Calculated properties

| Crystal | Case | Method | Remark | ³¹P A-tensor principal component of least magnitude [MHz] | ³¹P A-tensor principal component of second-largest magnitude [MHz] | Strongest principal phosphorus-31 hyperfine coupling [MHz] |
|---|---|---|---|---|---|---|
| zinc-blende gallium(III) phosphide | (Cd_Ga–v_P) defect complex, charge +1, spin 1/2, about Cs symmetry, nucleus: P with 4 Ga at 2.36 Å, 5.79 Å from the atom with the most spin, mean of 2 alike | DFT-HSE06 | this charge is never the stable one; the isotropic part lacks core polarization | 12.8 | 13.3 | 16.7 |